We ran DFT (PBEsol) on a neutral Se vacancy (site 2 of 2) in Pb6S2Se3Te (space group P-3m1) (36-atom cell, from the pure elements) and found that its E_f is 2.18 eV.
When a (001) film of ScIrAl2 (about 14 Å thick (on the ordered crystal's own axes), with Si for the outermost Al) is calculated with DFT (PBEsol), the mean distance to the closest neighbouring atom is 2.501 angstrom, the thickness between the outermost atoms is 12.70 angstrom and the distance from a substituted site to the nearest host atom in the film is 2.323 angstrom.
We ran mBEEF on the (10-11) surface of KSnF3 (space group R-3) (21.4 Å film) (remark: doubtful: it includes the strain energy of another functional's geometry) and found that its surface energy is 0.30 J/m2.
We ran HSE12s on a neutral Pd vacancy in ZrPdIn5 (space group P4/mmm) (28-atom cell) and found that its electronic DOS in a window of about ±0.4 eV centered on the Fermi energy is 0.389 states/eV per atom.